First-principles data

Ta incorporated on the Ti sublattice (TaTi) in titanium carbide (space group Fm-3m) (rich limits set by the pure elements or spontaneous vacancies, ignoring other compounds) was studied in r²SCAN (remark: not checked against measurements), where its heat of solution of bulk tantalum at the Ti-rich limit equals -1.36 eV and its heat of solution of bulk tantalum at the C-rich limit equals -2.16 eV. Ta incorporated on the Nb sublattice (TaNb) in niobium disilicide (space group P6222) was studied in RPBE on r2SCAN geometries (remark: not checked against measurements), where its Ta impurity formation energy, referenced to bulk Ta and bulk Nb equals 0.23 eV. F trapped at a vacancy of Ru in ruthenium dioxide (space group P42/mnm) (F next to 2 Ru and 2 O, host O displaced off the lattice sites, including the vacancy's formation, F taken from F2 gas, removed Ru referred to the pure element) was studied in RPBE on rescaled r2SCAN geometries (remark: not checked against measurements; run without spin, though r2SCAN would give the crystal moments), where its heat of solution without zero-point correction equals 2.63 eV and its energy of dissolution (r2SCAN ZPVE included) equals 2.66 eV. The Au interstitial (Au_{i}) in zirconium diboride (space group P6/mmm) was studied in RPBE on r2SCAN geometries (remark: not checked against measurements; may not be converged with the cell's size; it pushes an atom of B off its site), where its solution energy of Au relative to bulk Au equals 8.72 eV. an interstitial Y in organosilicate glass (SiCOH) with a methyl-to-Si ratio of 1 (charge 0, mean over cells' lowest sites) was studied in PBEsol on r2SCAN geometries (remark: not checked against measurements; the glass is a bond-switching model), where its solution energy relative to bulk Y equals 1.09 eV and its solution energy relative to an isolated Y atom equals -3.52 eV. one excess Fe atom in hydrogenated a-SiN at 20 at.% H (charge 0, mean over cells' lowest sites) was studied in HSE06 on r2SCAN geometries (remark: not checked against measurements; the glass is a bond-switching model; the glass settled further in some cells; the guest binds to a flaw of the glass in some cells), where its solution energy relative to an isolated Fe atom equals -2.52 eV. Ir_i in amorphous Si4O5N2 (charge +1, Fermi level at mid-gap, mean over cells' lowest sites) was studied in r2SCAN+rVV10 on r2SCAN geometries (remark: not checked against measurements; a learned potential made the glass), where its solution energy relative to bulk Ir equals 3.66 eV and its solution energy relative to an isolated Ir atom equals -3.91 eV. Hf incorporated on the Co sublattice (HfCo) in cobalt disilicide (space group Fm-3m) (rich limits set by the pure elements or spontaneous vacancies, ignoring other compounds) was studied in PBEsol on r2SCAN geometries (remark: not checked against measurements), where its heat of solution of bulk hafnium at the Co-rich limit equals 3.20 eV and its heat of solution of bulk hafnium at the Si-rich limit equals 1.46 eV. an extra Au atom in amorphous Ti38B25N37 (relaxed from the largest voids, mean over sites) was studied in RPBE on r2SCAN geometries (remark: not checked against measurements; a learned potential made the glass), where its solution energy relative to bulk Au equals 2.02 eV. Zr_i in amorphous Ti38B25N37 (relaxed from the largest voids, mean over sites) was studied in RPBE on r2SCAN geometries (remark: not checked against measurements; a learned potential made the glass), where its solution energy relative to bulk Zr equals -1.09 eV. Within RPBE on r2SCAN geometries, Pt incorporated on the Zr sublattice (PtZr) in zirconium disilicide (space group Cmcm) (rich limits set by the pure elements or spontaneous vacancies, ignoring other compounds) (remark: not checked against measurements) is found to have a heat of solution of bulk platinum at the Zr-rich limit of 2.07 eV and a heat of solution of bulk platinum at the Si-rich limit of 0.41 eV. Within PBEsol on r2SCAN geometries, Ti incorporated on the Mo sublattice (TiMo) in molybdenum phosphide (space group P-6m2) (remark: not checked against measurements) is found to have a Ti impurity formation energy, referenced to bulk Ti and bulk Mo of -0.92 eV. One He atom in borosilicate glass with four B to 15 Si (modelled as Si30B8O72) (at one cell's lowest site, centred 3.28 Å from the nearest atom of the undisturbed glass, closest contact He to O 3.28 Å) was studied in rev-vdW-DF2 on r2SCAN+rVV10 geometries (remark: not checked against measurements; the glass is a bond-switching model), where its solution energy (relative to the free gas, negative if bound) equals -0.06 eV. Ru incorporated on the Al sublattice (RuAl) in OsAl (space group Pm-3m) was studied in optB86b-vdW on r2SCAN geometries (remark: not checked against measurements), where its Ru impurity formation energy, referenced to bulk Ru and bulk Al equals 2.02 eV. Within optB86b-vdW on r2SCAN geometries, Be on Au's site in AuAl2 (space group Fm-3m) (rich limits set by the pure elements or spontaneous vacancies, ignoring other compounds) (remark: not checked against measurements) is found to have a heat of solution of bulk beryllium at the Au-rich limit of 1.65 eV and a heat of solution of bulk beryllium at the Al-rich limit of 0.33 eV. Within r²SCAN, H trapped at a vacancy of N in Ta4N3 (space group I4/mmm) (the lowest of the inequivalent N sites, H next to 6 Ta, including the vacancy's formation, H taken from H2 gas, removed N referred to the pure element) (remark: not checked against measurements; a site further from the vacancy may bind it more) is found to have a heat of solution without zero-point correction of 1.82 eV and a ZPE-corrected solution energy of 1.86 eV. Within RPBE on rescaled r2SCAN geometries, Cl trapped at a vacancy in vanadium (space group Im-3m) (Cl next to 10 V, including the vacancy's formation, Cl taken from HCl with release of H2) (remark: not checked against measurements; run without spin, though r2SCAN would give the crystal moments) is found to have a heat of solution without zero-point correction of 2.41 eV and an energy of dissolution (r2SCAN ZPVE included) of 2.40 eV. Si on Al's site in Mo3Al (space group Pm-3n) was studied in r²SCAN (remark: not checked against measurements), where its Si impurity formation energy, referenced to bulk Si and bulk Al equals -0.30 eV. Within PBEsol on r2SCAN geometries, Mo incorporated on the Ni sublattice (MoNi) in trinickel silicide (space group Pm-3m) (rich limits set by the pure elements or spontaneous vacancies, ignoring other compounds) (remark: not checked against measurements) is found to have a heat of solution of bulk molybdenum at the Ni-rich limit of 1.71 eV and a heat of solution of bulk molybdenum at the Si-rich limit of 1.01 eV. N trapped at a vacancy of W in tungsten disilicide (space group I4/mmm) (N next to 4 Si, including the vacancy's formation, N taken from NH3 with release of H2, removed W referred to the pure element) was studied in r2SCAN+rVV10 on rescaled r2SCAN geometries (remark: not checked against measurements; vacancy energies converge slowly with the cell's size in this crystal), where its heat of solution without zero-point correction equals 4.72 eV and its energy of dissolution (r2SCAN ZPVE included) equals 4.30 eV. Within r²SCAN, S trapped at a vacancy of Al in TiAlN2 (space group I41/amd) (S next to 2 N, one Ti atom moved from its own site to a site of Al, including the vacancy's formation, S taken from H2S with release of H2, removed Al referred to the pure element) (remark: not checked against measurements) is found to have a heat of solution without zero-point correction of 6.28 eV and a ZPE-corrected solution energy of 6.22 eV. Be on Rh's site in RhSi (space group Pnma) (rich limits set by the pure elements or spontaneous vacancies, ignoring other compounds) was studied in optB86b-vdW on r2SCAN geometries (remark: not checked against measurements), where its heat of solution of bulk beryllium at the Rh-rich limit equals 2.09 eV and its heat of solution of bulk beryllium at the Si-rich limit equals 0.52 eV. Ni on Mo's site in MoC (space group P-6m2) (rich limits set by the pure elements or spontaneous vacancies, ignoring other compounds) was studied in r²SCAN (remark: not checked against measurements), where its heat of solution of bulk nickel at the Mo-rich limit equals 3.18 eV and its heat of solution of bulk nickel at the C-rich limit equals 2.75 eV. Within PBEsol on r2SCAN geometries, Cd incorporated on the N sublattice (CdN) in tantalum nitride (space group P-6m2) (rich limits set by the pure elements or spontaneous vacancies, ignoring other compounds) (remark: not checked against measurements; a structure wasn't relaxed in its final electronic state; may not be converged with the cell's size) is found to have a heat of solution of bulk cadmium at the Ta-rich limit of 10.90 eV and a heat of solution of bulk cadmium at the N-rich limit of 13.56 eV. Be incorporated on the Si sublattice (BeSi) in iridium monosilicide (space group Pnma) (rich limits set by the pure elements or spontaneous vacancies, ignoring other compounds) was studied in optB86b-vdW on r2SCAN geometries (remark: not checked against measurements), where its heat of solution of bulk beryllium at the Ir-rich limit equals -0.15 eV and its heat of solution of bulk beryllium at the Si-rich limit equals 1.14 eV. K incorporated on the vanadium sublattice (K_{V}) in vanadium nitride (space group P-6m2) (rich limits set by the pure elements or spontaneous vacancies, ignoring other compounds) was studied in r²SCAN (remark: not checked against measurements; a structure wasn't relaxed in its final electronic state), where its heat of solution of bulk potassium at the V-rich limit equals 9.92 eV and its heat of solution of bulk potassium at the N-rich limit equals 7.21 eV. Within DD-PBE0 on r2SCAN geometries, an extra Ag atom in amorphous La2Si2O7 (charge +2, Fermi level at mid-gap, mean over cells' lowest sites) (remark: not checked against measurements; a learned potential made the glass; the glass settled further in some cells) is found to have a solution energy relative to an isolated Ag atom of 0.57 eV. Within r2SCAN+rVV10 on rescaled r2SCAN geometries, the H interstitial (H_{i}) in nickel disilicide (space group Fm-3m) (most stable site, H taken from H2 gas) (remark: not checked against measurements) is found to have a heat of solution without zero-point correction of 1.66 eV and an energy of dissolution (r2SCAN ZPVE included) of 1.66 eV. Within RPBE on r2SCAN geometries, Ir incorporated on the N sublattice (IrN) in niobium nitride (space group P-6m2) (remark: not checked against measurements) is found to have a heat of solution of iridium (references: bulk Ir, N2) of 8.52 eV. Al_i in amorphous Ge2As3Se5 (charge +3, Fermi level at mid-gap, mean over cells' lowest sites) was studied in DD-PBE0 on r2SCAN geometries (remark: not checked against measurements; a learned potential made the glass; the guest binds to a flaw of the glass in some cells), where its solution energy relative to an isolated Al atom equals -2.84 eV. Within DD-PBE0 on r2SCAN geometries, Sn_i in amorphous Ta3N5 (charge +3, Fermi level at mid-gap, mean over cells' lowest sites) (remark: not checked against measurements; a learned potential made the glass; charge or spin leaves the guest in some cells; an electronic state is unsure) is found to have a solution energy relative to an isolated Sn atom of -3.86 eV. Within r²SCAN, In incorporated on the N sublattice (InN) in zirconium nitride (space group Fm-3m) (remark: not checked against measurements) is found to have a heat of solution of indium (references: bulk In, N2) of 10.45 eV.